{"formula": "ThCr2Si2-type BaRu₂As₂(101)", "sg": "I4/mmm", "case": "11.9 Å thick layer", "xc": "PBE", "mean distance to the nearest neighbour [Å]": 2.623, "distance between the film's outermost nuclei [Å]": 10.75, "shortest distance between two atoms [Å]": 2.390}